DFT results

the loss of one O atom from adsorbed CF₂O to the Ir(211) surface, leaving CF₂* and O* was studied in optB88-vdW//rev-vdW-DF2 (remark: the same calculation in rev-vdW-DF2 missed its lab check), where its forward activation barrier from the adsorbed reactant equals 0.78 eV and its ETS relative to the gas-phase reactant equals -0.33 eV.
the reaction BHN(CH3)2* → BN(CH3)2* + H* on Mo(111) was studied in RPBE//rev-vdW-DF2, where its forward activation barrier from the adsorbed reactant equals 0.23 eV.
the reaction Ru(cymene)(tmm)* → Ru(CH2C(CH)CH2)(cymene)* + H* on Ru(0001) (cymene: p-cymene, tmm: trimethylenemethane) was studied in optB88-vdW//rev-vdW-DF2 (remark: the same calculation in rev-vdW-DF2 missed its lab check; the path may rise further; only an estimate, as no saddle converged), where its forward activation barrier from the adsorbed reactant equals 0.54 eV and its ETS relative to the gas-phase reactant equals -1.19 eV.
the reaction HCOOH* → HCOO* + H* on Rh(111) precovered with 4.0 C per nm² (1.01 nm² cell) was studied in r2SCAN+rVV10//rev-vdW-DF2 (remark: the same calculation in rev-vdW-DF2 missed its lab check on clean surfaces' barriers; the slab's lower magnetic state isn't used), where its forward activation barrier from the adsorbed reactant equals 0.70 eV and its Ea,rev (from separately adsorbed products) equals 1.04 eV.